HSE06 gives NH4AlF4 (P4_2/mbc) a theoretical energy band gap of 9.4 eV.
r²SCAN gives Al4La3 (Cmcm) a V/N of 27 A^3/atom.
r²SCAN gives Sc5Co5Ga (Cmcm) an average QTAIM atomic volume of Sc of 11.9 Å3, an average QTAIM atomic volume of Co of 20.6 Å3 and an average QTAIM atomic volume of Ga of 18.5 Å3.
r²SCAN predicts that LaPtGe (P-6m2) has an ε1 at 633 nm of -5.9 and an imaginary dielectric function ε2(633 nm) of 10.
r²SCAN predicts that the 57Fe Mössbauer effect in FeLi3H7 (Cm) has an isomeric shift of Fe referred to alpha iron of -0.13 mm/s, an electric quadrupole splitting at the iron nucleus of -1.40 mm/s, a principal component of the electric field gradient at the iron site of -8.40 ×10²¹ V/m² and an asymmetry parameter η of the Fe EFG tensor of 0.06.
r²SCAN predicts that Zn3Fe4 (I4/mmm) has a total magnetic moment per atom of 0.0 Bohr magnetons per atom.
r2SCAN+rVV10 gives IrHF6 (C2/m) an E_hull of 29 meV per atom, a cohesion energy of 3.51 eV/atom, a density of 5.25 g/cc and a SOC-corrected formation energy of -1.634 eV/atom.
r2SCAN+rVV10 gives C10H7ClN2 (P2_1/c) a Bader partial charge averaged over C sites of 0.19 e, a Bader partial charge averaged over H sites of 0.15 e, a Bader partial charge averaged over N sites of -1.34 e and a Bader partial charge averaged over Cl sites of -0.27 e.
r²SCAN predicts that GaOsNbMg (F-43m) has an E_form of -0.3 eV/atom.
r2SCAN+U gives FeMnMg14O16 (Pmmm) a highest spin moment in any atom-centred sphere of 4.15 μ_B.
r²SCAN predicts that Al11Ba (I4_1/amd) has a g(EF) of 0.44 per eV per atom.
r²SCAN predicts that AgAlGe2O6 (C2/c) has a hole effective mass at 18 degrees from the direction perpendicular to the ab plane of 3.3 m0, a hole effective mass mh* at 18° from [100] of 5.1 m0 and a m*h,b of 6.4 m0.
r2SCAN shifted to the HSE06 gap predicts that Cs2PtNpO6 (I4/mmm) has a refractive index extrapolated to infinite wavelength of 2.32, a clamped-ion dielectric permittivity ε(∞) of 5.36, a refractive index at a wavelength of 589 nm of 3.09, a Δn(λ → ∞) of 0.671, a Δn at 589 nm of 1.798 and a direct absorption onset at α = 1 μm⁻¹ of 2.04 eV.
r²SCAN predicts that Zn13Ga3 (Amm2) has a mean imaginary part of the interband dielectric function from 800 to 2500 nm of 18.
r²SCAN predicts that AlZnScLa (F-43m) has an unscreened intraband plasma energy of 3.30 eV, a lowest plasmon excitation energy of 12.73 eV, a plasmonic figure of merit −ε′/ε″ at 633 nm of 0.02, a percentage of solar radiation absorbed by an opaque slab of 44 %, a T_lum (film thickness 10 nm) of 21 % and a mean imaginary part of the interband dielectric function from 800 to 2500 nm of 27.
r2SCAN+rVV10 predicts that Ag2CdSnBr6 (R3) has a V/N of 29 A^3/atom.